We ran HISS on a V_N–Cl pair near the Si3N4/Al0.25Ga0.75N heterointerface on the polar faces (1.4 Å from interface 1 on the Al0.25Ga0.75N side, metal-face Al0.25Ga0.75N(0001) in contact with Si3N4) (remark: one site in one model; not checked against measurements) and found that its passivation reaction energy Er (products minus reactants) using Cl2 molecules as the reference, with the Fermi level halfway between the Al0.25Ga0.75N band edges is -1.27 eV and its passivation reaction energy (negative if exothermic) from HCl, releasing 1/2 H2, Fermi level at mid-gap of Al0.25Ga0.75N is -0.25 eV. When V_O+Cl near the SiO2/Si0.75Ge0.25(001) interface, with the Si0.75Ge0.25 strained to Si (located in Si0.75Ge0.25, interface 1 at a distance of 0.3 Å) is calculated with DFT (r2SCAN) (remark: one site in one model; not checked against measurements), the passivation reaction energy Er (products minus reactants) using Cl2 molecules as the reference, with the Fermi level halfway between the Si0.75Ge0.25 band edges is -1.42 eV and the passivation reaction energy (negative if exothermic) from HCl, releasing 1/2 H2, Fermi level at mid-gap of Si0.75Ge0.25 is -0.45 eV. When an O vacancy plus Cl close to the interface between orthorhombic-phase Hf0.5Zr0.5O2(100) and amorphous Al2O3 (0.0 Å into the a-Al2O3 from interface 1) is calculated with hybrid DFT (HSE06) (remark: one site in one model; a lower structure may be missing; not checked against measurements), the energy of the passivation reaction with Cl2 molecules (negative if exothermic), Fermi energy at mid-gap of o-phase Hf0.5Zr0.5O2 is -0.13 eV and the passivation reaction energy (negative if exothermic) from HCl, releasing 1/2 H2 (Fermi level at mid-gap of orthorhombic Hf0.5Zr0.5O2) is 0.85 eV. We ran hybrid DFT (HSE06) on oxygen vacancy with incorporated chlorine near the interface between amorphous La2O3 and the amorphous SiO2 beneath it (0.5 Å into the a-La2O3 from interface 1) (remark: one site in one model; not checked against measurements) and found that its passivation reaction energy at the midgap Fermi level of amorphous La2O3, chemical potential set by Cl2 molecules (negative if exothermic) is -2.39 eV and its defect passivation energy using HCl precursor, 1/2 H2 released, mid-gap Fermi level of amorphous La2O3 (negative = energy released) is -1.41 eV.